Calculated properties

[HSE06] rhombohedral SrCa₆ intermetallic (space group R-3): electronic density of states near the Fermi level (within about 0.4 eV) = 1.091 states/eV per atom
[LDA] rhombohedral Ta₄W₃ intermetallic (space group R-3m): electronic density of states near the Fermi level (within about 0.4 eV) = 0.840 states/eV per atom
[PBEsol] rhombohedral B₄P₂AsSb (space group R3m): atomic volume = 13.6 Å^3/atom
[PBEsol] rhombohedral KPrTe₂ (potassium praseodymium telluride) (space group R-3m), (11-20) surface, 4.6 Å slab: max. atomic spin moment ms = 2.061 μ_B
[PET-OMAD-S (machine-learned potential)] La2AlSi (space group Amm2), neutral Al interstitial, 48-atom cell, from the pure elements: defect formation energy = 0.79 eV
[LDA] Ti4C3N (space group Pm-3m), S substituting for N, 1 in 4 (remark: doubtful: it includes the strain energy of another functional's geometry): substitution energy E_sub = 2.37 eV
[PBEsol] tetragonal Ta₃Sn intermetallic (space group P4/mmm), neutral Sn-on-Ta antisite (Sn_Ta) (site 1 of 2), supercell size: 32 atoms, chemical potential limit: Sn-rich: defect formation energy = 0.93 eV
[r²SCAN] Rb5Cl4I (space group I4/mmm), (110) surface, 10.1 Å film: surface energy per unit area = 0.10 J m⁻²
[HSE06] monoclinic Al₂GaCuRh₂Hf₃ (space group Cm), substitutional Sn on the Al site (Sn_Al), sublattice concentration 1/6 (remark: doubtful: the average over energy may be far from the value at the Fermi level itself, and can even change the other way): electronic density of states near the Fermi level (within about 0.4 eV) = 0.239 states/eV per atom
[r²SCAN] ZrNbGe2Sb2 (space group P4mm): unit-cell parameter a = 3.773 Å, lattice parameter c = 8.482 Å
[SevenNet-0 (machine-learned potential)] tetragonal Ti₃WCo₂ intermetallic (space group P4/mmm): B0 = 176 GPa
[v2-sregTM] D019 InTi₃ (space group P6₃/mmc), substitutional Pb on the Ti site (Pb_Ti), sublattice concentration 1/18 (remark: doubtful: the average over energy may be far from the value at the Fermi level itself, and can even change the other way): electronic density of states near the Fermi level (within about 0.4 eV) = 1.200 states/eV per atom
[MN15-L] trigonal RuCo intermetallic (space group P3m1), substitutional Ir on the Co site (Ir_Co) (site 3 of 5), Ir doping level: 20%: electronic density of states near the Fermi level (within about 0.4 eV) = 0.975 states/eV per atom, spin polarisation near the Fermi level = -14.81 %, net spin magnetisation per cell = 8.495 μ_B, max. atomic spin moment ms = 2.164 μ_B
[r²SCAN] triclinic CuAl₇ intermetallic (space group P1), neutral Cu vacancy (V_Cu), 32-atom supercell: electronic density of states near the Fermi level (within about 0.4 eV) = 0.337 states/eV per atom
[PBEsol+DMFT] monoclinic VAlO₃ (vanadium aluminum oxide) (space group P2₁/m), (100) surface, 9.8 Å slab (remark: not the ground state): largest paramagnetic-state d-shell local moment at long times = 1.964 μ_B, maximum short-time (τ = 0) d-shell moment = 2.195 μ_B
[LDA] Cd5HgS3Se3 (space group Cm): theoretical electronic band gap = 0.28 eV